DFT results

TaI5 adsorbed on the Si-terminated TaSi2(10-12) surface pre-covered by 6.5 I nm⁻², 1.53 nm² cell
functional: r2SCAN+rVV10//rev-vdW-DF2
remark: the same calculation in rev-vdW-DF2 missed its lab check on clean surfaces; the surface itself rearranges; an adsorbed state may be short-lived; it may split as it lands; the search may have missed a lower arrangement of the layer; the clean surface was searched harder than the layer; it binds differently on the clean surface
shift in adsorption energy vs. the clean surface (positive if weaker): 2.10 eV

(CH3)2NNH2 adsorbed on Rh(111) precovered with 1.9 (MeCp) per nm², 1.57 nm² cell
functional: RPBE//rev-vdW-DF2
remark: the same calculation in rev-vdW-DF2 missed its lab check on clean surfaces; the clean surface's cell may differ in width
shift in adsorption energy vs. the clean surface (positive if weaker): 0.54 eV

HCOOH on Mo(321) precovered with 1.2 ethylbenzene molecules per nm², 1.67 nm² cell, PhEt: ethylbenzene
functional: rev-vdW-DF2
remark: this method missed its lab check on clean surfaces; the clean surface's cell may differ in width
shift in adsorption energy vs. the clean surface (positive if weaker): -0.07 eV

SiH3SiH2 on CH2CHCH2-precovered (2.9 nm⁻²) Ni-terminated δ-Ni2Si(100), b<a<c, 1.05 nm² cell
functional: optB88-vdW//rev-vdW-DF2
remark: the same calculation in rev-vdW-DF2 missed its lab check on clean surfaces; the layer rearranges into a higher form than its reference, and a lower one may exist; an adsorbate has partly split; a bond is so stretched that an adsorbate may be little more than its pieces
shift in adsorption energy vs. the clean surface (positive if weaker): 1.07 eV